Calculated properties

Task: estimate the HSE06 on r²SCAN geometries result for an In atom (bonded to 5 O at 2.03 to 2.51 Å) in amorphous In-Ga-Zn oxide (In:Ga:Zn = 5:1:3) (defect-free, quenched sample 3) (remark: such values missed their lab check, which had only other elements; a learned potential made the glass).
Answer: ¹¹⁵In quadrupole coupling C_Q (eQV_zz/h) -355 MHz

Task: estimate the r²SCAN result for an In atom (bonded to 6 O; 3.04 Å from the defect) at interstitial H (charge -1; as a hydroxyl; nearest metals Zn at 2.4 Å, Zn at 2.4 Å, Zn at 2.6 Å, In at 2.9 Å and In at 3.0 Å) in amorphous In-Ga-Zn oxide (In:Ga:Zn = 2:1:2) (remark: such values missed their lab check, which had only other elements; a learned potential made the glass; it may ionize in a larger cell; metals trap two of the electrons, and in HSE06 such forms are almost never as stable as charge +1; includes a lasting rearrangement of the glass).
Answer: ¹¹⁵In quadrupole coupling C_Q (eQV_zz/h) 216 MHz and EFG asymmetry parameter η 0.31

Task: estimate the HSE06 on r²SCAN geometries result for an In atom (bonded to 6 O; 3.35 Å from the defect) at interstitial H (charge +1; as a hydroxyl; nearest metals In at 2.6 Å, In at 2.6 Å, Ga at 2.7 Å, In at 3.1 Å and Zn at 3.2 Å) in amorphous phase of In-Ga-Zn-O with 10:1:1 cation stoichiometry (remark: such values missed their lab check, which had only other elements; a learned potential made the glass).
Answer: ¹¹⁵In quadrupole coupling C_Q (eQV_zz/h) 172 MHz

Task: estimate the HSE06 on r²SCAN geometries result for an In atom (bonded to 6 O at 2.06 to 2.35 Å) in In-Zn-O in the amorphous phase (In:Zn at. ratio 5:1) (sample 1, generated by quenching, no defect introduced) (remark: such values missed their lab check, which had only other elements; a learned potential made the glass).
Answer: ¹¹⁵In quadrupole coupling C_Q (eQV_zz/h) 168 MHz

Q: What does r²SCAN give for an In atom (with a share of the trapped electrons; neighbours O at 2.19, 2.20 and 2.21 Å; nearest metal Zn at 2.75 Å; 1.45 Å from the defect) at an O vacancy (charge 0; the missing O was bonded to 1 In, 1 Ga and 2 Zn; nearest metals In at 1.4 Å, Zn at 1.8 Å, Zn at 2.6 Å, Ga at 3.0 Å and Ga at 3.6 Å) in amorphous In-Ga-Zn oxide (In:Ga:Zn = 3:1:2) (remark: such values missed their lab check, which had only other elements; a learned potential made the glass)?
A: The ¹¹⁵In quadrupole coupling C_Q (eQV_zz/h) is -274 MHz and the EFG asymmetry parameter η is 0.54.

Task: estimate the HSE06 on r²SCAN geometries result for an In atom (bonded to 5 O at 2.03 to 2.50 Å) in amorphous phase of In-Ga-Zn-O with 1:1:2 cation stoichiometry (sample 1, generated by quenching, no defect introduced) (remark: such values missed their lab check, which had only other elements; a learned potential made the glass).
Answer: ¹¹⁵In quadrupole coupling C_Q (eQV_zz/h) -220 MHz

Q: What does HSE06 on r²SCAN geometries give for an In atom (bonded to 6 O at 2.11 to 2.51 Å) in amorphous In-Ga oxide (In:Ga = 3:1) (defect-free, quenched sample 1) (remark: such values missed their lab check, which had only other elements; a learned potential made the glass)?
A: The ¹¹⁵In quadrupole coupling C_Q (eQV_zz/h) is 265 MHz.

Task: estimate the r²SCAN result for an In atom (bonded to 6 O; 3.64 Å from the defect) at an O vacancy holding one H (charge +1; as H on metal; the missing O was bonded to 3 In and 1 Zn; nearest metals Zn at 1.9 Å, In at 2.1 Å, In at 2.2 Å, In at 2.4 Å and In at 3.6 Å) in amorphous phase of In-Ga-Zn-O with 4:1:1 cation stoichiometry (remark: such values missed their lab check, which had only other elements; a learned potential made the glass; the sign means little, as η is near 1).
Answer: ¹¹⁵In quadrupole coupling C_Q (eQV_zz/h) 115 MHz and EFG asymmetry parameter η 0.90

Task: estimate the HSE06 on r²SCAN geometries result for an In atom (with a share of the trapped electrons; neighbours O at 2.09, 2.20 and 2.22 Å; nearest metal Zn at 2.91 Å; 3.87 Å from the defect) at interstitial H (charge -1; as a hydroxyl; nearest metals Zn at 2.3 Å, Ga at 2.5 Å, Zn at 2.8 Å, Ga at 2.9 Å and Ga at 3.2 Å) in am-InGaZnO4 (remark: such values missed their lab check, which had only other elements; a learned potential made the glass; it may ionize in a larger cell; metals trap two of the electrons, and in HSE06 such forms are almost never as stable as charge +1; includes a lasting rearrangement of the glass).
Answer: ¹¹⁵In quadrupole coupling C_Q (eQV_zz/h) 259 MHz and EFG asymmetry parameter η 0.28

Task: estimate the LAK on r²SCAN geometries result for an In atom (bonded to 6 O; 3.07 Å from the defect) at interstitial H (charge -1; as H on metal; nearest metals Zn at 1.6 Å, Zn at 1.9 Å, Zn at 2.8 Å, Zn at 3.0 Å and In at 3.1 Å) in amorphous In-Ga-Zn oxide (In:Ga:Zn = 2:1:3) (remark: such values missed their lab check, which had only other elements; a learned potential made the glass; the structure isn't a minimum in HSE06; usually not the lowest form at this charge).
Answer: ¹¹⁵In quadrupole coupling C_Q (eQV_zz/h) -237 MHz

Q: What does r²SCAN give for an In atom (bonded to 6 O; 3.49 Å from the defect) at an O vacancy (charge +2; the missing O was bonded to 2 In and 2 Ga; nearest metals In at 2.2 Å, Ga at 2.2 Å, Ga at 2.3 Å, In at 2.4 Å and In at 3.0 Å) in amorphous phase of In-Ga-Zn-O with 3:2:1 cation stoichiometry (remark: such values missed their lab check, which had only other elements; a learned potential made the glass; includes a lasting rearrangement of the glass)?
A: The ¹¹⁵In quadrupole coupling C_Q (eQV_zz/h) is -180 MHz and the EFG asymmetry parameter η is 0.21.

Task: estimate the LAK on r²SCAN geometries result for an In atom (bonded to 5 O; 3.52 Å from the defect) at an O vacancy (charge 0; the missing O was bonded to 3 In; nearest metals In at 1.7 Å, In at 1.9 Å, In at 2.6 Å, Ga at 3.4 Å and Ga at 3.5 Å) in In-Ga-O in the amorphous phase (In:Ga at. ratio 1:1) (remark: such values missed their lab check, which had only other elements; a learned potential made the glass).
Answer: ¹¹⁵In quadrupole coupling C_Q (eQV_zz/h) 338 MHz

Q: What does r²SCAN give for an In atom (bonded to 5 O; 3.55 Å from the defect) at interstitial H (charge -1; as a hydroxyl; nearest metals Ga at 2.5 Å, Ga at 2.6 Å, In at 2.8 Å, Ga at 3.1 Å and Ga at 3.1 Å) in amorphous phase of In-Ga-Zn-O with 2:1:1 cation stoichiometry (remark: such values missed their lab check, which had only other elements; a learned potential made the glass; it may ionize in a larger cell; metals trap two of the electrons, and in HSE06 such forms are almost never as stable as charge +1; includes a lasting rearrangement of the glass; the sign means little, as η is near 1)?
A: The ¹¹⁵In quadrupole coupling C_Q (eQV_zz/h) is -309 MHz and the EFG asymmetry parameter η is 0.90.

Q: What does LAK on r²SCAN geometries give for an In atom (bonded to 6 O; 2.67 Å from the defect) at interstitial H (charge +1; as a hydroxyl; nearest metals In at 2.7 Å, Ga at 2.7 Å, In at 2.8 Å, In at 2.8 Å and Ga at 3.2 Å) in amorphous phase of In-Ga-Zn-O with 4:2:3 cation stoichiometry (remark: such values missed their lab check, which had only other elements; a learned potential made the glass)?
A: The ¹¹⁵In quadrupole coupling C_Q (eQV_zz/h) is 114 MHz.

Q: What does LAK on r²SCAN geometries give for an In atom (with a share of the trapped electrons; neighbours O at 2.05, 2.19 and 2.21 Å; nearest metal Zn at 2.64 Å; 4.04 Å from the defect) at interstitial H (charge -1; as a hydroxyl; nearest metals Zn at 2.4 Å, Zn at 2.6 Å, Zn at 2.7 Å, Zn at 2.7 Å and Zn at 2.9 Å) in amorphous In-Zn oxide (In:Zn = 1:1) (remark: such values missed their lab check, which had only other elements; a learned potential made the glass; it may ionize in a larger cell; metals trap two of the electrons, and in HSE06 such forms are almost never as stable as charge +1; includes a lasting rearrangement of the glass)?
A: The ¹¹⁵In quadrupole coupling C_Q (eQV_zz/h) is -438 MHz and the EFG asymmetry parameter η is 0.46.

Q: What does r²SCAN give for an In atom (bonded to 5 O at 2.05 to 2.30 Å) in am-In2O3 (sample 3, generated by quenching, no defect introduced) (remark: such values missed their lab check, which had only other elements; a learned potential made the glass)?
A: The ¹¹⁵In quadrupole coupling C_Q (eQV_zz/h) is -255 MHz and the EFG asymmetry parameter η is 0.39.

Q: What does HSE06 on r²SCAN geometries give for an In atom (bonded to 4 O; to 5 O without the defect; 2.28 Å from the defect) at an O vacancy (charge 0; the missing O was bonded to 2 In and 1 Zn; nearest metals Zn at 1.6 Å, In at 1.9 Å, In at 2.3 Å, Zn at 2.7 Å and Zn at 3.1 Å) in amorphous In-Zn oxide (In:Zn = 1:3) (remark: such values missed their lab check, which had only other elements; a learned potential made the glass; it may ionize in a larger cell)?
A: The ¹¹⁵In quadrupole coupling C_Q (eQV_zz/h) is 332 MHz.

Task: estimate the LAK on r²SCAN geometries result for an In atom (bonded to 5 O; to 6 O without the defect; 3.42 Å from the defect) at interstitial H (charge -1; as a hydroxyl; nearest metals In at 2.6 Å, Ga at 2.7 Å, In at 2.8 Å, In at 2.9 Å and In at 2.9 Å) in amorphous phase of In-Ga-Zn-O with 2:2:1 cation stoichiometry (remark: such values missed their lab check, which had only other elements; a learned potential made the glass; the structure isn't a minimum in HSE06; metals trap two of the electrons, and in HSE06 such forms are almost never as stable as charge +1; includes a lasting rearrangement of the glass).
Answer: ¹¹⁵In quadrupole coupling C_Q (eQV_zz/h) -265 MHz

Task: estimate the HSE06 on r²SCAN geometries result for an In atom (bonded to 6 O at 2.13 to 2.26 Å) in In-Zn-O in the amorphous phase (In:Zn at. ratio 1:2) (sample 2, generated by quenching, no defect introduced) (remark: such values missed their lab check, which had only other elements; a learned potential made the glass).
Answer: ¹¹⁵In quadrupole coupling C_Q (eQV_zz/h) 150 MHz

Q: What does HSE06 on r²SCAN geometries give for an In atom (bonded to 4 O and 1 H; to 6 O without the defect; 2.01 Å from the defect) at an O vacancy holding one H (charge +1; as H on metal; the missing O was bonded to 1 In and 2 Ga; nearest metals Ga at 2.1 Å, Ga at 2.5 Å, In at 3.1 Å, Ga at 3.2 Å and Ga at 3.6 Å) in In-Ga-O in the amorphous phase (In:Ga at. ratio 2:1) (remark: such values missed their lab check, which had only other elements; a learned potential made the glass; the sign means little, as η is near 1)?
A: The ¹¹⁵In quadrupole coupling C_Q (eQV_zz/h) is 284 MHz.